Calculated properties

boron nitride (BN), freestanding sheet; revPBE+D3; hole effective mass (harmonic mean over directions) 0.644 m_e
ordered In₀.₅GaAl₀.₅O₃ (R3, rhombohedral); r²SCAN (remark: doubtful); hole effective mass (harmonic mean over directions) 1.751 m_e
ordered Ge₀.₂₅Si₀.₇₅O₂ (C2/m, monoclinic), +2% biaxial strain in (100), no Poisson relaxation; GGA-PBEsol; hole effective mass (harmonic mean over directions) 1.270 m_e; elastic strain energy 13.40 meV atom⁻¹; mean in-plane stress σ_∥ (positive = tensile) 13.15 GPa
B3 zinc monoxide, (111) biaxial strain, ε = +3%; GGA-PBEsol; hole effective mass (harmonic mean over directions) 0.321 m_e; elastic strain energy 15.53 meV atom⁻¹; mean in-plane stress σ_∥ (positive = tensile) 7.081 GPa; vs observed: unstrained ZnO (wurtzite, P63mc): hole mass 0.59 m_e (single value)
La₂FeAlO₆ (R3̄, rhombohedral), [11̄00] axis strained uniaxially by +2.4%; GGA-PBEsol (remark: doubtful); hole effective mass (harmonic mean over directions) 2.195 m_e
alpha-TeO2 (P41212), -1.5% biaxial strain in the (100) plane; GGA-PBEsol; hole effective mass (harmonic mean over directions) 1.587 m_e; elastic strain energy 1.932 meV atom⁻¹; mean in-plane stress σ_∥ (positive = tensile) -1.241 GPa
ordered AlP₀.₈As₀.₂ (I4̄, tetragonal), (001) biaxial strain, ε = -1%; GGA-PBE; hole effective mass (harmonic mean over directions) 0.336 m_e
MgZn₅O₆ (P3̄m1, trigonal), [112̄0] axis strained uniaxially by -1%; GGA-PBE; hole effective mass (harmonic mean over directions) 1.083 m_e; elastic strain energy 0.654 meV atom⁻¹; stress along the uniaxial loading direction (positive for tension) -1.960 GPa
LaBi₂FeO₆ (R3, rhombohedral); LAK (remark: doubtful); hole effective mass (harmonic mean over directions) 1.875 m_e
silicon(IV) oxide (SiO₂) (Imma, orthorhombic), (100) biaxial strain, ε = +1.6%; GGA-PBE (remark: doubtful); hole effective mass (harmonic mean over directions) 1.919 m_e
Mg₆S₅Se (P3m1, trigonal); AM05; hole effective mass (harmonic mean over directions) 0.730 m_e
Al₄NPAs₂ (Cm, monoclinic); r2SCAN+rVV10; hole effective mass (harmonic mean over directions) 0.372 m_e